PBEsol (partly with r2SCAN force constants) + T-matrix and Boltzmann transport gives the point defect Au_C in 4H-silicon carbide (4H polytype, C(h) site, q = +1, no phonon-carrier scattering, defect concentration 1×10²⁰ cm⁻³, directionally averaged) (remark: the same calculation in r2SCAN missed its lab check on dopants that give free carriers; the defect's scattering is probably a little low; from a small supercell, whose images affect the defect strongly) a κ_lat at room temperature with boundary scattering (L = 20 nm) of 21.6 W m-1 K-1, a κ_lat at room temperature with boundary scattering (L = 100 nm) of 40.1 W m-1 K-1 and a κ_lat at room temperature with boundary scattering (L = 1000 nm) of 56.7 W m-1 K-1.